DFT results

Task: estimate the r2SCAN+rVV10 result for CaMg2Bi2(0001) [P-3m1] covered by Hf(0001) [P6_3/mmc] (remark: this method failed a lab check: work of separation).
Answer: work of interfacial separation 1.69 J m-2

Task: estimate the r2SCAN meta-GGA result for CoNi on an amorphous HfSiO4 substrate (remark: a learned potential made the glass; this method failed a lab check: effective work function on HfO₂).
Answer: effective work function 4.495 eV

Q: What does r2SCAN with HSE06 band edges give for crystalline Hf3Pd on an amorphous ZrO2 substrate (remark: a learned potential made the glass; doubtful)?
A: The hole Schottky barrier is 4.272 eV.

Task: estimate the r2SCAN+rVV10 result for Pb(100) [Fm-3m] covered by V6Si5(010) [Ibam].
Answer: work of interfacial separation 1.86 J m-2, shortest nearest-neighbour distance across the interface 2.74 angstrom and ΔΦ (V6Si5 relative to Pb) 0.57 eV

Task: estimate the HSE06 + SOC result for the Al0.375Ga0.625As0.625P0.375/AlAsP (43.75% P) heterojunction on GaAs(001).
Answer: CBM of AlAs0.5625P0.4375 relative to Al0.375Ga0.625As0.625P0.375 -0.351 eV, VBM of Al0.375Ga0.625As0.625P0.375 relative to AlAs0.5625P0.4375 0.386 eV, computed energy gap of Al0.375Ga0.625As0.625P0.375 1.879 eV and computed energy gap of AlAs0.5625P0.4375 1.914 eV

Task: estimate the HSE06 + SOC result for Al0.5625Ga0.4375Sb/AlSb on GaSb(110).
Answer: CBM of AlSb relative to Al0.5625Ga0.4375Sb 0.049 eV, VBM of Al0.5625Ga0.4375Sb relative to AlSb 0.189 eV, computed energy gap of Al0.5625Ga0.4375Sb 1.196 eV and computed energy gap of AlSb 1.433 eV

Q: What does r2SCAN+rVV10 with HSE06 band edges give for a film of Nb2AlC(0001) [P6_3/mmc] on CaF2(110) [Fm-3m] (remark: this method failed a lab check: a barrier's change between two metals on one substrate)?
A: The electron Schottky barrier is 2.88 eV and the hole Schottky barrier is 6.62 eV.

Q: What does r2SCAN meta-GGA give for the Nb3Ge/AlSb(110) interface?
A: The interfacial energy is 0.83 J m-2.